Q: What does rev-vdW-DF2 give for Ta(HF)N adsorbed on the N-terminated (10-11) surface of ε-TaN (remark: some starts fell apart, so it may be short-lived)?
A: The net Bader charge on the adsorbate is -0.01 e, the work function change on adsorption (one adsorbate per 1.12 nm²) is -0.02 eV and the highest harmonic wavenumber of the adsorbate is 2282 cm-1.

Q: What does r2SCAN+rVV10 give for a surface Si atom (bonded to 3 Co and Si, and to C of the adsorbate; level with the adsorbate-free surface's top heavy atom) beside intact adsorbed HCHO on uncovered (111) face of CoSi2 with a terminal silicon–cobalt–silicon trilayer (coverage 0.91 per nm²)?
A: The shortest bond length Si-Co is 2.28 Å, the longest bond length Si-Co is 2.36 Å, the bond length Si-Si is 2.57 Å and the bond length Si-C (to the adsorbate) is 1.99 Å.

Task: estimate the RPBE-D3//r2SCAN+rVV10 result for Pt(MeCp)Me3 adsorbed on fluorinated β-Ga2O3(010), with 2.9 terminal F and 8.7 bridging F per nm² (coverage 0.73 per nm², intact) (remark: not checked against measurements; the surface is metastable, as it has a lower form; a bond of the surface opens).
Answer: adsorption energy (negative if bound) -1.14 eV

Task: estimate the LDA result for Hf0.5Zr0.5O2:Ba (Pca2₁, 3.12% cation-site substitution, 1.56% of O sites vacant for charge balance) ((001) film at -3% biaxial strain, one quasi-random Zr16Hf15BaO63 cell, single domain, axis 1 the long one and 3 along the polarization as counted from fluorite) (remark: not checked against measurements).
Answer: elastic constant C44 92 GPa, elastic constant C55 101 GPa and elastic constant C66 144 GPa

Task: estimate the r2SCAN+rVV10 result for the reaction O-H* + HfCp(NMe2)3 → O-Hf(NMe2)3* + CpH (first ligand exchange) on α-cristobalite SiO2(101) terminated by 4.9 non-geminal single silanol groups per nm² (1.63 nm² cell) (remark: this method missed its lab check on barriers; a higher saddle may lie on the way; includes a rearrangement after desorption).
Answer: overall barrier (largest rise from any state to a later one, desorption included) 0.87 eV

Q: What does r²SCAN give for a Zn atom (neighbours O at 1.94, 1.95, 2.02 and 2.05 Å; H at 1.85 Å; nearest metal Zn at 2.75 Å; 1.85 Å from the defect) at interstitial H (charge 0; as H on metal; nearest metals Zn at 1.8 Å, Zn at 1.9 Å, Zn at 2.4 Å, In at 2.6 Å and In at 2.9 Å) in amorphous indium-zinc oxide (2:1 In:Zn) (remark: a learned potential made the glass; the structure isn't a minimum in HSE06; the isotropic part lacks core polarization; this form is never the stable one in HSE06)?
A: The isotropic ⁶⁷Zn hyperfine coupling is -50.7 MHz, the principal ⁶⁷Zn hyperfine value (smallest in size) is -41.9 MHz, the principal ⁶⁷Zn hyperfine value (middle in size) is -47.6 MHz and the principal ⁶⁷Zn hyperfine value (largest in size) is -62.8 MHz.

Q: What does r2SCAN ΔSCF on r2SCAN+rVV10 geometries give for a surface O atom (bonded to 3 Hf, and to Si of the adsorbate; 1.2 Å below the adsorbate-free surface's top heavy atom) beside intact adsorbed Si2H6 on (-111)-oriented monoclinic HfO2 after surface hydroxylation (2.3 × 10¹⁴ terminal and 2.3 × 10¹⁴ bridging OH groups/cm²) (coverage 0.76 per nm²) (remark: its lab check passed, but had no case like this)?
A: The core-level O 1s binding energy (from the vacuum level of the adsorbate-free surface, calibrated to one measured line) is 536.04 eV, the core-level O 1s binding-energy shift (relative to the substrate's own line) is 0.84 eV, the initial-state part of the O 1s shift (relative to the substrate's own line) is 0.53 eV and the final-state (screening) part of the O 1s shift (relative to the substrate's own line) is 0.31 eV.

Q: What does ωB97M-V/SMD//B3LYP-D4 give for the first intermediate in the aqueous cleavage of the Hf-O bond of Hf(OH)3-OHf(OH)3 (a cluster model of HfO2) by NH2OH (by its O) (3 further explicit waters, etchant at 1 mol/L, a path on which the metal first binds the new group; at this point: with the bond whole and a new group other than water on the metal)?
A: The Hf-O Wiberg bond order (bond to the leaving group) is 0.71, the intrinsic atomic orbital charge on the central Hf is 1.66 e and the intrinsic atomic orbital charge on the leaving O is -0.88 e.

Q: What does ωB97M-V without VV10//ωB97X-D3(BJ) give for gaseous HfF3Cl (name: chlorotrifluorohafnium) (remark: not checked against measurements)?
A: The mean static electronic polarizability is 7.26 Å³.

Q: What does rev-vdW-DF2 with HSE06 band edges give for a Ni_i center in gallium(III) antimonide-I (with the pure elements as reservoirs) (remark: an unsure finite-size correction; a lower state may be missing; not checked against measurements)?
A: The formation energy with Fermi level in mid gap is 1.32 eV and the most stable charge with Fermi level in mid gap is 0.00 e.

Task: estimate the PBE0-D3(BJ)//ωB97X-D3(BJ) result for the gas-phase ion-pair formation e⁻ + InCl3(NMe3) → InCl2(NMe3)⁺ + Cl⁻ + e⁻ (remark: not checked against measurements).
Answer: thermochemical threshold energy at 0 K 7.20 eV

Task: estimate the vdW-DF2 result for CF adsorbed on Ru(0001), with a quarter layer of O in hcp hollows (2×2) (coverage 0.99 per nm², reacted: split into CO (with O from the surface, on Ru) and F (on Ru), 1 C-F bond opened) (remark: not checked against measurements; other products may be lower).
Answer: reactive adsorption energy from the gas (negative if exothermic) -5.16 eV

Task: estimate the a collision-limit estimate on ωB97M(2)//PBE0-D3(BJ) result for the gas-phase reaction AlMe2(SiH3) → AlMe2 + SiH3 (remark: not checked against measurements).
Answer: log10 of an upper bound on the high-pressure rate constant in s⁻¹ (200 °C) -15.7, log10 of an upper bound on the high-pressure rate constant in s⁻¹ (300 °C) -10.0 and log10 of an upper bound on the high-pressure rate constant in s⁻¹ (400 °C) -6.1

Task: estimate the r2SCAN on r2SCAN+rVV10 geometries result for a surface Ir atom (bonded to 9 Ir, and to O of the adsorbate; 1.2 Å below the adsorbate-free surface's top heavy atom) beside intact adsorbed H2O2 on Ir(111)-(2×2) with 0.25 ML of O in fcc sites (coverage 0.98 per nm²) (remark: at best metastable, as a reacted form is lower).
Answer: Bader charge of Ir (ground state) 0.11 e and Bader charge of Ir (with the core hole, counting its charge) -0.06 e

Q: What does r²SCAN give for Si substituting for Ni at the coincidence interface of Si-terminated NiSi2(111) with Ta-terminated WC-type TaN(0001) (one antisite atom per 0.88 nm², matched at 7:12 surface cells, rotated by 10.9°, TaN strained by -1% and -1%) (remark: not checked against measurements; an idealized interface, with no sites tried inside the TaN; the host has moments that may be an artifact; the conductor would break within itself first)?
A: The free-surface segregation energy from a substitutional site in bulk NiSi2 (negative if bound) (antisite atom on the TaN fracture surface) is -1.18 eV.

Q: What does one-shot HSE06 on r2SCAN+rVV10 orbitals and geometries give for a freestanding Hf0.5Zr0.5O2 membrane with (001) faces and 6 cation layers, derived from the polar oIII polymorph (Pca2_1) (polar axis c, Hf and Zr in alternate planes, with 1 × (F⁻ added on the positive face and O replaced by F on the negative face) per 26 Å² cell) (remark: not checked against measurements; rough, as the bare film leaves this phase)?
A: The energy change from the bare film (per pair of charges put on the faces, taking up HF and giving off H2O, negative if favorable) is -1.385 eV.

Q: What does harmonic transition-state theory on r2SCAN+rVV10//rev-vdW-DF2 give for the reaction Rh(hfac)(CO)2* → Rh(hfac)(CO)* + CO* on Rh(211) (hfac: hexafluoroacetylacetonate) (remark: the same calculation in rev-vdW-DF2 missed its lab check on barriers; the slab's lower magnetic state isn't used)?
A: The log10 of the forward rate constant in s⁻¹ (200 °C) is 12.3, the log10 of the forward rate constant in s⁻¹ (300 °C) is 12.3, the log10 of the forward rate constant in s⁻¹ (400 °C) is 12.2, the log10 of the backward rate constant in s⁻¹ (300 °C, per site at unit coverages) is 7.8 and the log10 of the reaction probability per collision from the gas (300 °C) is 0.0.

Task: estimate the harmonic transition-state theory on RPBE//rev-vdW-DF2 result for CHCC_ads → CCC_ads + H_ads on silicon-terminated NbSi2(10-12) (remark: the surface itself rearranges).
Answer: log10 of the forward rate constant in s⁻¹ (200 °C) 1.1, log10 of the forward rate constant in s⁻¹ (300 °C) 3.2, log10 of the forward rate constant in s⁻¹ (400 °C) 4.6 and log10 of the backward rate constant in s⁻¹ (300 °C, per site at unit coverages) 5.0

Q: What does RPBE//rev-vdW-DF2 give for surface-bound MoCl on (10-11)-oriented hexagonal MoSi2 with silicon termination (remark: the same calculation in rev-vdW-DF2 missed its lab check)?
A: The formation energy (against Mo(s), HCl(g) and H2(g)) is -0.91 eV.

Task: estimate the rev-vdW-DF2 result for W((CH3)3CN) adsorbed on Si-terminated tetragonal WSi2(112) (remark: this method missed its lab check).
Answer: formation energy (against W(s), CH4(g), NH3(g) and H2(g)) 2.31 eV

Task: estimate the optB88-vdW//rev-vdW-DF2 result for the reaction CH3C* → CH3* + C* on Sc/Si-terminated ScSi(010) (axes c < a < b) (remark: the same calculation in rev-vdW-DF2 missed its lab check).
Answer: activation barrier from the adsorbed reactant 1.43 eV

Q: What does PBEsol ΔSCF on r2SCAN+rVV10 geometries give for a surface O atom (bonded to 2 H and Al; donating an H bond to Cl, donating an H bond to O; level with the adsorbate-free surface's top heavy atom) beside reacted HfCl4 (split into Cl3Hf (on O) and Cl (with no bond to the surface)) on AlN(0001) surface with 3/4 of the topmost Al atoms terminated by OH and the remaining 1/4 by H2O (coverage 1.00 per nm²) (remark: its lab check passed, but had no case like this; the slab has an unscreened polarization field; the surface is metastable, as it has a lower form; the slab's own field lowers the top's lines by roughly 0.55 eV against the substrate's; other products may be lower)?
A: The core-level O 1s binding energy (from the vacuum level of the adsorbate-free surface, calibrated to one measured line) is 537.56 eV.

Q: What does r2SCAN with half a core hole give for an O atom (neighbours Zn at 1.97 Å (which has 5 O), Zn at 2.02 Å (4 O), In at 2.15 Å (5 O), In at 2.23 Å (6 O)) in underdense amorphous InGaZnO4 of density 4.75 g/cm³ (defect-free, quenched sample 2, 1 eV broadening, energy scale calibrated to ZnO's measured peak) (remark: such values missed their lab check; a learned potential made the glass)?
A: The onset of the O K-edge absorption (where the cross-section reaches 0.25 Mb) is 531.31 eV, the centroid of the O K-edge absorption (over 528 to 548 eV) is 538.69 eV, the peak energy of the O K-edge absorption (1st of 3 peaks) is 534.1 eV, the peak energy of the O K-edge absorption (2nd of 3 peaks) is 537.9 eV and the peak energy of the O K-edge absorption (3rd of 3 peaks) is 540.4 eV.

Task: estimate the r²SCAN result for the (N_i + P_N) complex in wurtzite gallium mononitride (in its lowest form at each charge) (remark: not checked against measurements).
Answer: relaxation volume (charge -1, Fermi level at the valence band top) 22.8 Å³, relaxation volume (charge -1, Fermi level at the conduction band bottom) 17.1 Å³, slope of the formation energy with tensile biaxial strain in the (001) plane (charge -1, Fermi level at the valence band top) -441 meV/%, slope of the formation energy with tensile strain under uniaxial stress along [100] (charge -1, Fermi level at the valence band top, minimum over orientations) -157 meV/% and slope of the formation energy with tensile strain under uniaxial stress along [100] (charge -1, Fermi level at the valence band top, maximum over orientations) -140 meV/%